DFT results

We ran r2SCAN+rVV10 on a (112)-oriented surface of Zr₂CoSi₂ (C2/m) and found that its work function is 4.22 eV.
We ran r2SCAN+rVV10 on a (100)-oriented surface of NiGeSb (P2₁/c) (non-spin-polarized) and found that its work function is 4.77 eV.
We ran r2SCAN+rVV10 on a (001)-oriented surface of Sr₄GaSb (Pnma) and found that its work function is 2.39 eV.
We ran r2SCAN on a (130)-oriented surface of Er₄AlS₂ (Cmcm) and found that its work function is 3.26 eV.
When a (211)-oriented surface of CaPtCu (Imma) is calculated with r2SCAN+rVV10, the work function is 3.40 eV.
When a (011̄2)-oriented surface of Ba₂Mg₂Al₁₅ (R3̄m) is calculated with r2SCAN+rVV10, the work function is 3.62 eV.
When a (211)-oriented surface of Pd₂AuHg (Fm3̄m) is calculated with r2SCAN, the work function is 4.79 eV.
We ran r2SCAN on the (331) surface of Co2InSn (Fm-3m) and found that its work function is 4.42 eV.
We ran r2SCAN on a (101̄0)-oriented surface of Cu₂Au (P3̄m1) and found that its work function is 4.98 eV.
We ran r2SCAN+rVV10 on the (001) surface of Mg3Ni2Al9 (Immm) (no spin) and found that its work function is 3.99 eV.
We ran r2SCAN on a (001)-oriented surface of Hf₂Zr₃N₄ (C2/m) and found that its work function is 3.27 eV.
We ran r2SCAN+rVV10 on a (0001)-oriented surface of La₅Si₃ (P6₃/mcm) and found that its work function is 2.24 eV.
We ran r2SCAN+rVV10 on a (101̄1)-oriented surface of BaGdO₂ (R3̄m) and found that its work function is 2.52 eV.
We ran r2SCAN on the (013) surface of orthorhombic TiNiSi (Pnma) (no spin) and found that its work function is 4.41 eV.
When a (112̄0)-oriented surface of La₅Pb₃C (P6₃/mcm) is calculated with r2SCAN, the work function is 3.73 eV.
When a (010)-oriented surface of Ta₃Al (Cmcm) is calculated with LDA, the work function is 5.01 eV.
We ran r2SCAN on the (010) surface of HfMoTc (Cmcm) and found that its work function is 4.44 eV.
When a (110)-oriented surface of Pt₆CuGa (Fm3̄m) is calculated with r2SCAN, the work function is 5.01 eV.
We ran r2SCAN+rVV10 on a (121)-oriented surface of Zr₅TaSi₄ (P4/m) and found that its work function is 3.87 eV.
When a (121)-oriented surface of W₂CoB₂ (Immm) (non-spin-polarized) is calculated with r2SCAN, the work function is 4.68 eV.
We ran r2SCAN on the (116) surface of Mg3Ag7In2 (I4/mmm) and found that its work function is 4.27 eV.
When a (111)-oriented surface of Hf₂Be₂Ga (P4/mbm) is calculated with r2SCAN, the work function is 4.10 eV.
We ran r2SCAN on a (211)-oriented surface of cadmium pyroantimonate (Fd3̄m) and found that its work function is 6.96 eV.
We ran r2SCAN on a (0001)-oriented surface of Rb₆PdSn₂ (R3̄m) and found that its work function is 1.66 eV.